Simulation summary

Formula  Space group  Functional  Elastic stiffness c44 [GPa]  Highest Γ-point phonon frequency of the simulation cell [cm-1]
In6SbP3As2  P3m1  PET-OMAD-S+D3(BJ) (machine-learned potential)  22.61  329.0